Calculated properties

Within HSE06, Ge4Se3S (Cm) (remark: doubtful: it includes the strain energy of another functional's geometry) is found to have an energy relative to the composition-weighted average of GeS and GeSe in their P3m1 forms of 3.545 meV atom⁻¹.